{"formula": "monoclinic hafnium(IV) oxide", "sg": "P21/c", "case": "hafnium-site magnesium paired with hafnium-site tungsten, charge -2, spin 1, about C1 symmetry, nucleus: W with 7 O at 1.96 to 2.22 Å, part of the defect and with the most spin", "xc": "r²SCAN on HSE06 geometries", "remark": "transition-metal guests' couplings missed their lab check; the orbital term is left out, and may be large; the isotropic part lacks core polarization; in a test radical the isotropic part was over 25% off the all-electron value", "dipolar hyperfine constant T(¹⁸³W) (A∥ = A_iso + 2T) [MHz]": 9.06}
{"formula": "hafnium zirconate", "sg": "Pc", "case": "zirconium-site aluminum paired with hafnium-site tungsten, polar orthorhombic phase, Hf and Zr in alternate (001) planes, charge -2, spin 3/2, about C1 symmetry, nucleus: W with 6 O at 2.08 to 2.24 Å, part of the defect and with the most spin", "xc": "r²SCAN on HSE06 geometries", "remark": "transition-metal guests' couplings missed their lab check; the orbital term is left out, and may be large; the isotropic part lacks core polarization; in a test radical the isotropic part was over 25% off the all-electron value", "dipolar hyperfine constant T(¹⁸³W) (A∥ = A_iso + 2T) [MHz]": -1.97}
{"formula": "α-aluminum(III) oxide", "sg": "R-3c", "case": "interstitial tungsten, charge +2, spin 1, about S6 symmetry, nucleus: W with 6 O at 2.08 Å and 2 Al at 2.31 Å, part of the defect and with the most spin", "xc": "r²SCAN on HSE06 geometries", "remark": "transition-metal guests' couplings missed their lab check; the orbital term is left out, and may be large; the isotropic part lacks core polarization; in a test radical the isotropic part was over 25% off the all-electron value", "dipolar hyperfine constant T(¹⁸³W) (A∥ = A_iso + 2T) [MHz]": -8.89}